Computed values

Calculations on NiZr24W7N48 (No. 8) with r2SCAN yield a shear modulus of 81 GPa and a modulus of elasticity of 212 GPa.
Calculations on Ga2AlTe3 (No. 12) with r2SCAN yield a shear modulus of 10 GPa and a modulus of elasticity of 24 GPa.
With r2SCAN, we obtain for Rh2VSn (No. 139) a shear modulus of 82 GPa and a modulus of elasticity of 215 GPa.
Calculations on HfZr2N3 (P-3m1) with r2SCAN yield a shear modulus of 159 GPa and a modulus of elasticity of 397 GPa.
Calculations on Cr7(PO4)6 (P-1) with r2SCAN+U yield a shear modulus of 69 GPa and a modulus of elasticity of 178 GPa.
Calculations on Sr6CaZr(BO3)6 (No. 148) with r2SCAN yield a shear modulus of 42 GPa and a modulus of elasticity of 104 GPa.
With r2SCAN+rVV10, we obtain for Sr2Au3Hg (No. 8) a shear modulus of 20 GPa and a modulus of elasticity of 55 GPa.
Calculations on spinel Y2CdS4 (No. 227) with r2SCAN+rVV10 yield a shear modulus of 23 GPa and a modulus of elasticity of 63 GPa.
Calculations on AgGaTeS (No. 9) with r2SCAN+rVV10 yield a shear modulus of 18 GPa and a modulus of elasticity of 49 GPa.
Calculations on AuBe2 (No. 227) with r2SCAN+rVV10 yield a shear modulus of 87 GPa and a modulus of elasticity of 221 GPa.
Calculations on In2GeS4 (No. 12) with r2SCAN yield a shear modulus of 28 GPa and a modulus of elasticity of 73 GPa.
With r2SCAN+rVV10, we obtain for Mg2HgCdS4 (Pmn21) a shear modulus of 17 GPa and a modulus of elasticity of 47 GPa.